Simulation summary

With ωB97X-D3(BJ), we obtain for the exchange reaction SnCl₂(g) + BBr₃(g) → SnBrCl(g) + BBr₂Cl(g) a length of the new tin–bromine bond in the first reaction product of 2.49 Å, a Mayer bond order between the newly bonded Sn and Br atoms in the first product of 1.04, a net atomic charge of Sn in the first product by Hirshfeld partitioning of 0.46 e, a r(B–Cl) for the bond formed in the second product of 1.73 Å, a Mayer bond order of the second product's new boron–chlorine bond of 1.36 and a q(B) (Hirshfeld, second product) of 0.11 e.